Calculated properties

gaseous CCl2Br2, name: dibromodichloromethane / r2SCAN-D4//ωB97X-D3(BJ) (remark: this method's mean absolute error is over its lab check's limit) / vertical ionization energy 10.05 eV
gaseous Sn(SH)2, name: bis(sulfanyl)tin / CCSD(T)//ωB97X-D3(BJ) (remark: not checked against measurements) / vertical ionization energy 9.09 eV / adiabatic IE 8.87 eV / vertical electron affinity 0.85 eV / adiabatic electron affinity 1.16 eV / vertical detachment energy (VDE) of the anion 1.51 eV
gaseous LaCl2, name: lanthanum dichloride / B2GP-PLYP-D3(BJ)//ωB97X-D3(BJ) / vertical ionization energy 6.04 eV
gaseous SCl3, name: sulfur trichloride / PBE0-D3(BJ)//ωB97X-D3(BJ) (remark: not checked against measurements) / vertical ionization energy 9.51 eV / vertical electron affinity 2.66 eV / vertical detachment energy (VDE) of the anion 4.17 eV
gaseous IrHF2, name: difluorohydridoiridium / B2GP-PLYP-D3(BJ)//ωB97X-D3(BJ) (remark: not checked against measurements) / vertical ionization energy 10.47 eV / adiabatic IE 10.41 eV / vertical electron affinity 2.10 eV / adiabatic electron affinity 2.44 eV / vertical detachment energy (VDE) of the anion 2.80 eV
gaseous RuOCl2, name: dichlorooxoruthenium / ωB97M-V//ωB97X-D3(BJ) (remark: not checked against measurements; a ground state's spin is unsure) / vertical ionization energy 10.07 eV / adiabatic IE 9.99 eV / vertical electron affinity 2.78 eV / adiabatic electron affinity 3.11 eV
gaseous V(SH)3, name: tris(sulfanyl)vanadium / CCSD(T)//ωB97X-D3(BJ) (remark: not checked against measurements) / vertical ionization energy 8.75 eV / vertical electron affinity 1.92 eV / adiabatic electron affinity 2.37 eV / vertical detachment energy (VDE) of the anion 2.83 eV
gaseous Al(O2CH), name: (formato)aluminium / B2GP-PLYP-D3(BJ)//ωB97X-D3(BJ) (remark: not checked against measurements) / vertical ionization energy 8.50 eV / adiabatic IE 8.20 eV
gaseous PH2(iPr), name: isopropylphosphine / CCSD(T)//ωB97X-D3(BJ) / vertical ionization energy 9.39 eV
gaseous GeF2, name: difluorogermylene / B2GP-PLYP-D3(BJ)//ωB97X-D3(BJ) / vertical ionization energy 11.86 eV
gaseous HfCl2(OMe), name: dichloro(methoxo)hafnium / PBE0-D3(BJ)//ωB97X-D3(BJ) (remark: not checked against measurements) / vertical ionization energy 7.41 eV / adiabatic IE 7.11 eV / vertical electron affinity 0.81 eV / adiabatic electron affinity 0.84 eV / vertical detachment energy (VDE) of the anion 0.94 eV
gaseous GaF3(py), name: trifluoro(pyridine)gallium / B2GP-PLYP-D3(BJ)//ωB97X-D3(BJ) (remark: not checked against measurements) / vertical ionization energy 11.15 eV / IP_ad (cation is a complex of weakly interacting fragments) 10.64 eV / vertical electron affinity 0.64 eV / adiabatic electron affinity 1.15 eV / vertical detachment energy (VDE) of the anion 1.47 eV
gaseous GeEt3, name: triethylgermanium / CCSD(T)//ωB97X-D3(BJ) (remark: not checked against measurements) / vertical ionization energy 7.06 eV / adiabatic IE 6.11 eV / vertical electron affinity 0.66 eV / adiabatic electron affinity 1.35 eV / vertical detachment energy (VDE) of the anion 1.85 eV
gaseous (CH2SiCl2)2, name: 1,1,3,3-tetrachloro-1,3-disilacyclobutane / r2SCAN-D4//ωB97X-D3(BJ) (remark: this method's mean absolute error is over its lab check's limit) / vertical ionization energy 9.69 eV / adiabatic electron affinity 0.76 eV
gaseous CoF(CO)2, name: dicarbonylfluorocobalt / CCSD(T)//ωB97X-D3(BJ) (remark: not checked against measurements) / vertical ionization energy 9.14 eV / vertical electron affinity 1.42 eV / adiabatic electron affinity 1.91 eV / vertical detachment energy (VDE) of the anion 2.06 eV
gaseous NiCl2(PH3), name: dichloro(phosphine)nickel / B2GP-PLYP-D3(BJ)//ωB97X-D3(BJ) (remark: not checked against measurements; an electronic state is unsure) / vertical ionization energy 10.04 eV